Compound & Space group & Case & Theory & Result \\
\hline
Mg$_{4}$Pt$_{2}$PdIn & C2/m & - & r²SCAN & density of states within about 0.4 eV of the Fermi level 0.275 states/eV per atom \\
VO$_{2}$(R) & - & $\mathrm{La_{V}}$ defect, 1 in every 8 substituted & r²SCAN & lattice constant a 4.724 Å; lattice constant c 3.059 Å; mean distance from the doped site to its 6 nearest neighbours 2.341 Å; change in volume per atom 16.07 % \\